Simulation summary

We ran EAM (force field) on rhombohedral PtPd<sub>3</sub>Cu<sub>3</sub> in #148 (remark: without LO-TO splitting) and found that its highest Γ-point phonon frequency is 237 cm^-1.